- cubic GaSb [#216], compressed along the [110] axis, cell otherwise free to relax: DFT-r2SCAN energy increase ΔE over the unstrained state at 12% compressive strain 145.4 meV per atom, energy increase ΔE over the unstrained state at 14% compressive strain 201.8 meV per atom, energy increase ΔE over the unstrained state at 14.6% compressive strain 221.4 meV per atom, energy increase ΔE over the unstrained state at 16% compressive strain 263.4 meV per atom
- reaction Ti(CH3CH(CH3)O)4* → Ti(CH3CH(CH3)O)3* + CH3CH(CH3)O* on Si-terminated C54-TiSi2(111) precovered with 2.8 CH3CH(CH3)O per nm², simulation cell of 1.82 nm² in the surface plane: rev-vdW-DF2 (remark: this method missed its lab check on clean surfaces' barriers; the surface itself rearranges; the search may have missed a lower arrangement of the layer) intrinsic activation energy of the surface step, from the adsorbed reactant 1.39 eV, E$_{TS}$ − E(gas-phase reactant) 0.41 eV
- rutile GeO$_{2}$, boron interstitial defect ($\mathrm{B_{i}}$), charge state +3, free-carrier scattering neglected, directionally averaged: r²SCAN + T-matrix and Boltzmann transport (remark: this method missed its lab check on dopants that give free carriers; the defect's scattering is probably a little low) lattice thermal conductivity at room temperature for a defect concentration of 1 × 10¹⁷ cm⁻³ 53.5 W/(m·K), κ$_{lat}$(300 K) at a defect concentration of 1×10¹⁸ cm⁻³ 53.2 W/(m·K), lattice thermal conductivity κ$_{l}$ (300 K, 1e19 defects/cm³) 50.7 W/(m·K), phonon thermal conductivity at room temperature and a defect density of 1 × 10²⁰ cm⁻³ 37.1 W/(m·K), lattice thermal conductivity (LTC) with 1 × 10^21 defects/cm^3 at room temperature 16.3 W/(m·K)
- reaction Ru(dmpd)2* → Ru(CH3C(CH)CHC(CH2)CH3)(dmpd)* + H* on Ru(0001) precovered with 5.0 H per nm², 1.59 nm² cell, dmpd: 2,4-dimethylpentadienyl: harmonic transition-state theory on RPBE//rev-vdW-DF2 (remark: the search may have missed a lower arrangement of the layer; any barrier to entering the layer is left out; may be too fast, as any rise to the separated fragments isn't counted) log10 of the reactive sticking coefficient at 300 °C, neglecting site blocking by the layer -15.7
- beta-Ga2O3 [C2/m], Hf on Ga's site next to a vacancy of Ga, on the Ga site with 4 O neighbours at a mean 1.84 Å and the Ga site with 4 O neighbours at a mean 1.84 Å, net spin 1 μB at charge -1 and 0 μB at charge -2, in a metastable form at charge -1: HISS + one-dimensional multiphonon theory with HSE06 coupling (remark: it has rearranged away from the named sites; one charge is never the lowest (negative U); such values missed their lab check badly, and real capture can be far faster) σ$_{n}$(T = 300 K) for direct multiphonon capture of an electron at a defect of charge -1 1.5e-22 cm²
- amorphous InGaZnO$_{4}$ surface with OH at an areal density of 6.9 nm⁻², surface O atom (bonded to Ga, Zn and In, and to Zr of the adsorbate; 1.9 Å below the adsorbate-free surface's top heavy atom) beside the adsorbed product of the step O-H* + O-ZrCl3* → (O)2ZrCl2* + HCl (earlier: ZrCl4 binds at O-H and loses Cl as HCl), surface coverage 0.86 nm⁻²: r²SCAN+rVV10 (remark: one small patch, and a learned potential made the glass; the surface is metastable, as it has a lower form; the product may have lower forms) bond length d(O-Ga) 1.90 angstrom, bond length d(O-Zn) 1.95 angstrom, bond length d(O-In) 2.29 angstrom, O–Zr bond length to the adsorbate 2.43 angstrom
- interstitial oxygen at the Σ = 5 (210)[001] symmetrical tilt grain boundary in Al$_{3}$Sc (L12 structure), 1 solute atom per 1.12 nm²: DFT-r2SCAN (remark: not checked against measurements) Δ(2γ_int) per solute atom in the Rice-Wang model, solute at its most stable site on either fracture surface (negative = embrittling) -0.92 eV, W$_{sep}$(segregated) − W$_{sep}$(clean), solute at the lowest-energy site on either fracture surface -0.13 J/m2
- GaF3(01-12) at its fivefold site, reaction Ga* + 3 F* + 2 C2H6(g) → Ga vacancy + GaF(C2H5)2(g) + 2 HF(g) at a top Ga atom (originally bonded to 5 F), 2.01 nm² cell: r²SCAN+rVV10 (remark: this method missed its lab check on which materials etch) overall reaction energy per removed atom 6.51 eV